DFT results

Calculations on a Ti₂O(011̄1) contact to CaTiO₃(001) with r2SCAN+rVV10 with HSE06 band edges (remark: this method failed a lab check: a barrier's change between two metals on one substrate) yield an electron barrier of 0.10 eV and a hole barrier of 3.83 eV. With r2SCAN with HSE06 band edges, we obtain for YB12 on Cd2SeTe(001) (remark: this method failed its lab check) an electron barrier of 0.00 eV and a hole barrier of 1.09 eV. Calculations on a Hf(0001) contact to 1L h-BN with r2SCAN+rVV10 with HSE06 band edges yield an electron barrier of 2.026 eV and a hole barrier of 3.594 eV. With r2SCAN with HSE06 band edges, we obtain for Be5Au on GaN(0001) (remark: this method failed its lab check) an electron barrier of -0.32 eV and a hole barrier of 3.47 eV. Calculations on the interface between RhBi and CdS(0001̄) with r2SCAN with HSE06 band edges (remark: this method failed its lab check) yield an electron barrier of -0.04 eV and a hole barrier of 2.20 eV. With r2SCAN with HSE06 band edges, we obtain for V3Si on c-BN(110) (remark: this method failed its lab check) an electron barrier of 3.13 eV and a hole barrier of 2.66 eV. With r2SCAN with hybrid band edges, we obtain for an InGaP₂ channel with an a-HfO₂ dielectric (remark: a learned potential made the glass; this method failed its lab check) an electron barrier of 2.104 eV and a hole barrier of 2.387 eV. With r2SCAN+rVV10 with HSE06 band edges, we obtain for a Zr(0001)/Hf-terminated SrHfO₃(010) (orthorhombic perovskite structure) stack an electron barrier of 1.40 eV.